First-principles data

Formula & Case & Theory & Remark & Forward barrier E_a,fwd, referenced to the adsorbed reactant [eV] \\
\hline
dissociation of adsorbed Al(CH3)2ClF into Al(CH3)2Cl* and F* on Al-terminated ZrAl3(110) (D0₂₃ structure) & - & RPBE//rev-vdW-DF2 & - & 1.12 \\
SiI* scission (→ I* + Si*) on HfSi(210), Si-terminated, with lattice parameters b < c < a & - & RPBE//rev-vdW-DF2 & - & 0.10 \\
reaction Ru(EtCp)2* → Ru(EtCp)* + (EtCp)* on Ru(10-15) precovered with 1.2 (EtCp) per nm² & periodic surface cell of 1.69 square nanometres & optB88-vdW//rev-vdW-DF2 & the same calculation in rev-vdW-DF2 missed its lab check on clean surfaces' barriers; an adsorbate's ring lies on the surface, and has nearly left its metal; an adsorbed state may be short-lived; the barrier may be far too high, as the path may not begin at the reactant's lowest pose & 0.31 \\
AlI3* → AlI2* + I* on Ir-precovered Al/Ir-terminated IrAl(110) (15.6 Ir/nm²) & periodic surface cell of 1.02 square nanometres & rev-vdW-DF2 & this method missed its lab check on clean surfaces' barriers; a bond is so stretched that an adsorbate may be little more than its pieces; an adsorbed state may be short-lived; it may split as it lands & 0.29 \\